orthorhombic BaSI in Immm / sX-LDA / theoretical smallest direct gap: 2.807 eV
tetragonal Rb2NaTeH in P4/mmm / SCAN / theoretical smallest direct gap: 2.085 eV
tetragonal GaAl4P5 in I-4, (001) in-plane biaxial strain of +0.8% / DFT (r2SCAN) / theoretical smallest direct gap: 2.489 eV
Be4SO3 in Amm2, -2% biaxial strain in the (001) plane / r2SCAN+D3(BJ) / theoretical smallest direct gap: 3.417 eV
tetragonal RbLiCdTe2 in I-4m2, constrained to the RbLiMgTe2 lattice / hybrid DFT (HSE06) / theoretical smallest direct gap: 2.240 eV
monoclinic Pb2Nb2O7 in C2/m, constrained to the Sn2Nb2O7 lattice / hybrid DFT (HSE06) / theoretical smallest direct gap: 4.037 eV
trigonal Zr2SnS6 in P-3m1 / hybrid DFT (HSE06) / theoretical smallest direct gap: 2.446 eV
trigonal Cs2LiScCl6 in P-3m1 / DFT (r2SCAN) / theoretical smallest direct gap: 4.371 eV